Simulation summary

trigonal HfMoN₂ in P3̄m1, no. 164 / MACE-MPA-0 (machine-learned potential) / compression modulus 260 GPa